[HSE06 hybrid DFT] Sr3Ag2 (R-3), neutral vacant Ag site, 30-atom host supercell: N(E) within ~0.4 eV of EF = 0.646 states/eV per atom
[DFT (PBEsol)] Ag4Zn2Sn2S2Te5I (P1), middle one of the dopant pairs: calculated HOMO-LUMO energy gap ΔEHL = 0.043 eV, calculated widest gap in the density of states around EF = 0.214 eV
[DFT (PBEsol)] CaZn4Si3 (P4/mmm): N(E) within ~0.4 eV of EF = 0.206 states/eV per atom
[optPBE-vdW] BaRhAl6 (P4/mmm), neutral vacant Al site (next to 3 Al and 2 Rh), 32-atom host supercell: N(E) within ~0.4 eV of EF = 0.445 states/eV per atom
[r2SCAN meta-GGA] Mg6ZnIn2 (P-62m), Cd-on-Mg substitution (12-fold site), substituted fraction x = 1/18: substitutional energy = 0.14 eV
[r2SCAN meta-GGA] (010)-oriented YIrSi surface (Pnma), thickness t = 6.3 Å: surface energy σ = 1.87 J/m2
[BLYP] Ir3Rh (P6_3/mmc): calculated band-gap energy = 0.00 eV
[r2SCAN meta-GGA] NaBi2 (Fd-3m), K-on-Na substitution, doped with 6.25% potassium (remark: doubtful: the k-mesh, or the interpolation on it, may be too coarse): average bond length at the dopant site (16 nearest neighbors) = 3.966 angstrom, relative change in volume per atom = -1.155 %
[r2SCAN meta-GGA] Au4Ag3Al (P4/mmm), neutral vacant Al site, 32-atom host supercell: average outward movement of the atoms coordinating the defect site = -0.050 angstrom, largest atomic shift in the host crystal = 0.079 angstrom
[r²SCAN+rVV10] CrGaS3 (Cmc2_1): ΔHf = -0.99 eV atom⁻¹
[DFT-LDA] SrCuMnTe3 (P21/m): N(E) within ~0.4 eV of EF = 0.483 states/eV per atom, spin polarization around the Fermi energy = 66.24 %, largest on-site spin moment = 3.960 μ_B
[HSE06 hybrid DFT] (100)-oriented CaCuAl surface (Pnma), thickness t = 3.5 Å (remark: doubtful: it includes the strain energy of another functional's geometry): surface energy σ = 0.96 J/m2
[HSE06 hybrid DFT] Ba2PdGa2, slab model of the (001) surface, roughly 11 angstroms thick, using the ordered phase's crystallographic axes, outermost gallium atoms replaced by indium: WF = 2.80 eV
[r2SCAN meta-GGA] Cd6SSe2Te3 (P-4m2): calculated widest gap in the density of states around EF = 0.929 eV, calculated HOMO-LUMO energy gap ΔEHL = 0.929 eV
[HSE03] AuIn (P6_3/mmc), Hg-on-In substitution, substituted fraction x = 1/16: N(E) within ~0.4 eV of EF = 0.379 states/eV per atom
[SevenNet-l3i5 (machine-learned potential)] SrFeOsO6 (P312): polycrystalline transverse sound velocity = 2.445 km s⁻¹, elastic-constant Debye temperature TD = 337.3 K
[DFT (PBEsol)] CoPdNi (C2/m): wavenumber of the lowest-lying optical phonon at the Brillouin zone centre (negative if imaginary) = 124.0 cm^-1
[HISS] V3Cu2 (I4/mmm), Pd-on-Cu substitution, substituted fraction x = 1/10: N(E) within ~0.4 eV of EF = 0.491 states/eV per atom
[PET-MAD-S 1.6 (machine-learned potential)] (110)-oriented B19 WIr surface, thickness t = 8.2 Å: surface energy σ = 3.46 J/m2
[MS0] Pb5ZnS5Te (P1), neutral vacant S site (site 1 of 5), 24 atoms per supercell, pure elements as reference (remark: doubtful: it includes the strain energy of another functional's geometry): formation energy = 1.93 eV
[optB88-vdW] SrPdSn3 (I4mm), Zr-on-Sr substitution, substituted fraction x = 1/5: N(E) within ~0.4 eV of EF = 0.400 states/eV per atom
[r2SCAN meta-GGA] Mg2Sc6CO (Fm-3m), neutral vacant O site, 40-atom host supercell: N(E) within ~0.4 eV of EF = 0.817 states/eV per atom
[DFT (PBEsol)] Ba2LaAg6, slab model of the (10-10) surface, thickness ≈ 7 Å, indexed as {11-20} in the underlying hexagonal cell: WF = 2.94 eV
[r2SCAN meta-GGA] (010)-oriented gallium orthotantalate surface (Pna2_1), thickness t = 4.6 Å: mean distance to the closest neighbouring atom = 1.853 angstrom, distance between the top and bottom atomic planes of the slab = 4.495 angstrom, smallest interatomic separation = 1.818 angstrom